DFT results

Formula	Case	Theory	Remark	²⁹Si a$_{iso}$ [MHz]	Axial component b of the ²⁹Si hyperfine tensor (A∥ = a + 2b) [MHz]
diamond cubic silicon	zinc-copper pair (Zn$_{\mathrm{Si}}$–Cu$_{\mathrm{i}}$), charge +1, spin 1, about C3v symmetry, nucleus: Si with 3 Si at 2.35 Å, 1 Zn at 2.55 Å and 1 Cu at 2.58 Å, with the most spin, mean of 3 alike	hybrid DFT (HSE06)	the ground state is unsure; probably depends on the cell's size; the isotropic part lacks core polarization	-29.4	-13.7